DFT results

r2SCAN run on AgBaAs (11-20) surface (P63/mmc), 9.1 Å film finished: surface energy σ = 0.77 J m⁻²
PBEsol run on Ge6S3Se2Te (P3m1), neutral Te_Se defect (site 1 of 2), 36-atom cell, from the pure elements finished: formation energy = 0.48 eV